First-principles data

HISS gives the (100) surface of SrCa2Cu9 in C2/m (12.6 Å film) (remark: doubtful: the k-mesh, or the interpolation on it, may be too coarse) a density of electronic states g(E) within roughly 0.2 eV on either side of the Fermi level of 0.267 states/eV per atom. LDA gives the (110) CaScHf₂N₄ surface in No. 74 (d_slab = 4.6 Å) a density of electronic states g(E) within roughly 0.2 eV on either side of the Fermi level of 0.449 states/eV per atom. r2SCAN predicts that the (001) Au₂Cu surface in No. 139 (d_slab = 11.0 Å) has a density of electronic states g(E) within roughly 0.2 eV on either side of the Fermi level of 0.244 states/eV per atom. HSE06 gives the (100) surface of Rh4Pt5 in I4/mmm (8.2 Å film) (remark: doubtful: the k-mesh, or the interpolation on it, may be too coarse) a density of electronic states g(E) within roughly 0.2 eV on either side of the Fermi level of 0.921 states/eV per atom. PBEsol gives the (100) CaAu₂GaGe surface in No. 129 (d_slab = 8.6 Å) (remark: doubtful) a density of electronic states g(E) within roughly 0.2 eV on either side of the Fermi level of 0.485 states/eV per atom. PBEsol predicts that the (001) CoNi₂ surface in No. 71 (d_slab = 14.7 Å) has a density of electronic states g(E) within roughly 0.2 eV on either side of the Fermi level of 1.048 states/eV per atom, a degree of spin polarisation around E_F of -70.13 % and a max. atomic spin moment m_s of 1.772 μB. MS-PBEl predicts that the (112̄0) LaNiSb surface in No. 194 (d_slab = 10.9 Å) has a density of electronic states g(E) within roughly 0.2 eV on either side of the Fermi level of 0.266 states/eV per atom. HSE06 gives the (100) CoNi₃Al₃ surface in No. 44 (d_slab = 5.3 Å) a density of electronic states g(E) within roughly 0.2 eV on either side of the Fermi level of 0.272 states/eV per atom, a degree of spin polarisation around E_F of 4.38 % and a max. atomic spin moment m_s of 1.982 μB. LDA predicts that the (100) CoNi₃ surface in No. 44 (d_slab = 4.9 Å) has a density of electronic states g(E) within roughly 0.2 eV on either side of the Fermi level of 1.770 states/eV per atom, a degree of spin polarisation around E_F of -80.51 % and a max. atomic spin moment m_s of 1.932 μB. optPBE-vdW predicts that a two-dimensional structure of Hf₂TiTe₆ in No. 12 (number of layers: 2) has a density of electronic states g(E) within roughly 0.2 eV on either side of the Fermi level of 0.329 states/eV per atom. PBEsol predicts that the (100) Ag₄In₅ surface in No. 12 (d_slab = 15.0 Å) (remark: doubtful) has a density of electronic states g(E) within roughly 0.2 eV on either side of the Fermi level of 0.359 states/eV per atom. r2SCAN gives a film with its surfaces parallel to the (001) planes of Mg₅In₂Sn₂ (around 12 Å in thickness, indices relative to the ordered structure's axes, outermost In exchanged for Cd) (remark: doubtful) a density of electronic states g(E) within roughly 0.2 eV on either side of the Fermi level of 0.293 states/eV per atom. PBEsol gives the (001) Rh₈Ni surface in No. 139 (d_slab = 5.6 Å) a density of electronic states g(E) within roughly 0.2 eV on either side of the Fermi level of 1.756 states/eV per atom. r2SCAN predicts that the (10-11) surface of BaGa2Ge2 in P-3m1 (6.7 Å film) has a density of electronic states g(E) within roughly 0.2 eV on either side of the Fermi level of 0.108 states/eV per atom. PBEsol gives MnBiO₄ in No. 65 a density of electronic states g(E) within roughly 0.2 eV on either side of the Fermi level of 0.309 states/eV per atom, a degree of spin polarisation around E_F of 5.22 % and a max. atomic spin moment m_s of 2.570 μB. HSE06 predicts that a (11-20) film of CsPtF6 (about 8 Å thick (on the ordered crystal's own axes)) has a density of electronic states g(E) within roughly 0.2 eV on either side of the Fermi level of 0.585 states/eV per atom. rev-vdW-DF2 predicts that the (100) SrAu₂Sn₂ surface in No. 11 (d_slab = 9.5 Å) (remark: doubtful) has a density of electronic states g(E) within roughly 0.2 eV on either side of the Fermi level of 0.536 states/eV per atom. r²SCAN+D3(BJ)-ATM predicts that the (001) surface of Sr3AgIn in Cmcm (5.6 Å film) (remark: doubtful) has a density of electronic states g(E) within roughly 0.2 eV on either side of the Fermi level of 0.920 states/eV per atom. r2SCAN gives a film with its surfaces parallel to the (001) planes of Pd₂Au₄In₃ (around 8 Å in thickness, indices relative to the ordered structure's axes, outermost In exchanged for Sn) a density of electronic states g(E) within roughly 0.2 eV on either side of the Fermi level of 0.349 states/eV per atom. PBEsol gives the (110) Zr₂TiNi surface in No. 99 (d_slab = 6.5 Å) a density of electronic states g(E) within roughly 0.2 eV on either side of the Fermi level of 1.464 states/eV per atom. LDA predicts that a film with its surfaces parallel to the (0001) planes of Fe (~8 Å thick, outermost Fe replaced by Ag) has a density of electronic states g(E) within roughly 0.2 eV on either side of the Fermi level of 0.951 states/eV per atom, a degree of spin polarisation around E_F of 26.90 % and a max. atomic spin moment m_s of 0.482 μB. r²SCAN+D3(BJ) gives the (001) Ag₅In₄ surface in No. 2 (d_slab = 8.8 Å) a density of electronic states g(E) within roughly 0.2 eV on either side of the Fermi level of 0.398 states/eV per atom. r²SCAN-L gives InGa₂Te₄ in No. 121 a density of electronic states g(E) within roughly 0.2 eV on either side of the Fermi level of 0.359 states/eV per atom. r2SCAN gives the (311) Pd₃In surface in No. 221 (d_slab = 3.6 Å) a density of electronic states g(E) within roughly 0.2 eV on either side of the Fermi level of 0.785 states/eV per atom. PBEsol gives a (100) film of CrB (about 9 Å thick, with Mo for the outermost Cr) a density of electronic states g(E) within roughly 0.2 eV on either side of the Fermi level of 0.702 states/eV per atom. PBEsol+D3(BJ) predicts that SrCaAg in No. 12 has a density of electronic states g(E) within roughly 0.2 eV on either side of the Fermi level of 0.725 states/eV per atom. HSEsol predicts that the (111) Fe₃As surface in No. 221 (d_slab = 4.1 Å) has a density of electronic states g(E) within roughly 0.2 eV on either side of the Fermi level of 0.282 states/eV per atom and a max. atomic spin moment m_s of 3.161 μB. r2SCAN gives the (010) ScSbTe surface in No. 62 (d_slab = 8.1 Å) a density of electronic states g(E) within roughly 0.2 eV on either side of the Fermi level of 0.151 states/eV per atom. PBEsol predicts that the (112̄0) Sr₂IrZn surface in No. 160 (d_slab = 15.1 Å) has a density of electronic states g(E) within roughly 0.2 eV on either side of the Fermi level of 0.690 states/eV per atom. r2SCAN predicts that the (112̄0) LaZnAsN surface in No. 160 (d_slab = 7.9 Å) has a density of electronic states g(E) within roughly 0.2 eV on either side of the Fermi level of 0.656 states/eV per atom. r2SCAN gives Pt₃Sb₂ in No. 72 a density of electronic states g(E) within roughly 0.2 eV on either side of the Fermi level of 0.295 states/eV per atom. vdW-DF2 gives IrPt₈ in No. 139 a density of electronic states g(E) within roughly 0.2 eV on either side of the Fermi level of 1.820 states/eV per atom.